Zr3Pt4P4 in I-42m | DFT (r2SCAN) | electron band mass 0.25 m_e
TlSe-type TlInTe₂ | DFT (PBEsol) | calculated band gap Eg 0.16 eV [measured: band gap = 0.86 eV (indirect)]
InScAl₂Sb₄ in I4̄, using the InGaAl₂Sb₄ cell parameters | DFT (PBEsol) | calculated smallest valence-to-conduction band gap at the same k-point 1.067 eV
Pb2CaMoO6 in C2/m, on the lattice of Ba2CaMoO6 | DFT (r2SCAN) | frequency of the lowest Γ-point optical mode (negative values denote imaginary frequencies) -46.72 1/cm
Ba2GeO4 in Ama2, on the lattice of Sr2GeO4 | DFT (PBEsol) (remark: without LO-TO splitting) | highest phonon wavenumber at q = 0 (without LO–TO splitting) 771 1/cm
gamma-WO₃, uniaxially strained by -1% along [100] | DFT (PBEsol) | strain energy per atom -0.046 meV per atom | applied uniaxial stress (σ > 0 for tension) -0.020 GPa
AuIn₅S₄Se₄ in P4̄2m | PET-OMat-S (machine-learned potential) | frequency of the lowest Γ-point optical mode (negative values denote imaginary frequencies) 11.74 1/cm
wurtzite ZnO in P6₃mc, uniaxially strained by +1% along [11̄00] | HISS | calculated band gap Eg 3.46 eV [measured: unstrained ZnO (P63mc): band gap = 3.4 eV (298 K)]